Calculated properties

Formula  System  Theory  Remark  Shift in C 1s binding energy from that of C bonded to 3 H and another C in tetrakis(ethylmethylamino)hafnium vapour [eV]  Initial-state part of the C 1s shift (relative to C bonded to 3 H and C in gaseous Hf(NEtMe)4) [eV]  Final-state (screening) part of the C 1s shift (relative to C bonded to 3 H and C in gaseous Hf(NEtMe)4) [eV]
α-cristobalite SiO2 (101) with silanol number αOH = 4.9 nm⁻² (single silanols)  C atom (in C6H15HfN2; bonded to 3 H and C; 2.5 Å above the adsorbate-free surface's top heavy atom) of the adsorbed product of the step O-Hf(NEtMe)3* → O-Hf(NEtMe)(NMeCHMe)* + HNEtMe (earlier: Hf(NEtMe)4 binds at O-H and loses NEtMe as HNEtMe), 0.61 nm⁻² coverage  r2SCAN ΔSCF on r2SCAN+rVV10 geometries  not checked against measurements; the product may have lower forms  -0.81  -0.17  -0.64